Calculated properties

Zn₃Al₂S₆ (#146) by r2SCAN meta-GGA → V/N 20.7 Å^3/atom
TaMoN₂ (#44), +2.4% uniaxial strain along [010] by PET-OMAD-S (machine-learned potential) → ΔE vs. the undeformed cell 10.22 meV/atom, σ_uniaxial (tensile > 0) 13.68 GPa